Calculated properties

CaCO₃(001) slab (P1̄), film thickness 12.5 Å / HISS / CBM depth below vacuum 0.8 eV
AlOCl, sheet / DFT-PBEsol / CBM depth below vacuum 3.8 eV